DFT-PBE gives TaCo2Ti (No. 123) (+3.6% shear strain between [001] and [110]) a magnetic moment of 0.0 Bohr magnetons per atom.
DFT-PBEsol gives Zr2HfPb3S9 (No. 156) an electron effective mass of 1.10 m_0.
MACE-MPA-0 (machine-learned potential) predicts that AlGaInAs3 (No. 8) (remark: without LO-TO splitting) has a highest optical phonon frequency at Γ of 326 cm⁻¹.
hybrid DFT (HSE06) predicts that SnCdCu2O4 (No. 164) has a computed energy band gap of 0.0 eV.
GFN1-xTB (tight binding) predicts that Ti8CN3 (P2/m) (at 9 GPa) (remark: doubtful: it relaxed to a cell whose proportions differ from the given one's by over 8%) has an atomic volume of 12 Å^3/atom.
DFT-PBEsol gives Li3N (P6/mmm) (+0.5% biaxial strain in the (0001) plane) a hole conductivity effective mass (directional harmonic mean) of 1.348 m_0, an E_strain of 0.085 meV/atom and an average in-plane normal stress (+ tensile, − compressive) of 0.782 GPa.
DFT (r2SCAN) predicts that MoW2 (No. 69) has a density of states within about 0.2 eV of the Fermi energy of 0.437 states/eV per atom and a Fermi velocity averaged over the Fermi surface of 8.092 10⁵ m/s.
Measurements on HgTe (F-43m) find a formation enthalpy of -7.6 kcal/mol (298 K). WC gives mercury telluride (No. 216) a formation energy per atom of -0.1 eV atom⁻¹.
SevenNet-0 (machine-learned potential) predicts that K2NiF4-type strontium orthostannate (No. 139) (-1.2% biaxial strain in the (100) plane) has an atomic volume of 15 Å^3/atom.
PET-OMAD-S (machine-learned potential) gives AlInAsSb (No. 160) (-1% uniaxial strain along [0001]) an E_strain of 0.742 meV/atom and an axial stress under uniaxial loading (tensile positive) of -0.816 GPa.
DFT-PBE predicts that cadmoselite (cadmium selenide) (+1% uniaxial strain along [0001]) (remark: without LO-TO splitting) has a highest optical phonon frequency at Γ of 171 cm⁻¹.
DFT-PBE gives AlInN2 (No. 166) (remark: doubtful: it includes the strain energy of another functional's geometry) a formation energy per atom of -0.3 eV atom⁻¹.
PET-OMAD-S (machine-learned potential) gives Li3Ge (No. 225) a G_VRH of 21.65 GPa, an aggregate Young's modulus Y (VRH) of 53.44 GPa, an elastic modulus C11 of 44.60 GPa, an elastic modulus C12 of 27.96 GPa, an elastic modulus C44 of 40.17 GPa and a Hill-averaged Poisson ratio of 0.234.
DFT-PBEsol predicts that CuNa2Cl3 (No. 164) (at 12 GPa) has an atomic volume of 16 Å^3/atom.
DFT-PBEsol predicts that Ti3HfSe8 (No. 215) has a formation energy per atom of -0.8 eV atom⁻¹.
PET-OMAD-S (machine-learned potential) predicts that W2TeMoO12 (Pmmm) has an atomic volume of 14 Å^3/atom.